Computed values

## MoZrS4 (P-6m2), -0.75% uniaxial deformation along [11-20]
PBE+D3(BJ) results
c: 12.03 Å
density: 4.537 g/cm3
mean nearest-neighbor separation: 2.479 Å
minimum first-shell distance around Zr: 2.520 Å
maximum first-shell Zr–neighbour separation r_max: 2.524 Å
mean strain normal to the load axis: 0.205 %

## Ge4NF4Cl, nanosheet
GGA-PBE results
calculated smallest valence-to-conduction band gap at the same k-point: 3.436 eV

## 4H-SiC (P63mc), -1.2% biaxial strain in the (0001) plane
HSE06@PBE results
calculated smallest valence-to-conduction band gap at the same k-point: 4.377 eV
experiment: unstrained SiC (3C, F-43m): smallest direct gap 6.0 eV (298 K)

## Ge3Si3N8 (Pm)
PBE+D3(BJ) results
electron effective mass: 0.36 m₀

## metallic lithium (Im-3m), b.c.c. input cell
PBE+D3(BJ) results
Poisson's ratio (Hill): 0.343
experiment: Poisson's ratio 0.36 (bcc, 298 K)

## GaInAg7Au (Pm)
MACE-MPA-0 (machine-learned potential) results
cell volume per atom: 18.6 Å3/atom

## HfSiC2 (P-6m2)
rev-vdW-DF2 results
formation energy from the elements: 0.38 eV per atom

## Sn2Au2CuAg (Immm), +1.5% uniaxial deformation along [001]
PET-OMat-S (machine-learned potential) results
strain energy per atom: 0.820 meV per atom
stress along the uniaxial loading direction (positive for tension): 0.843 GPa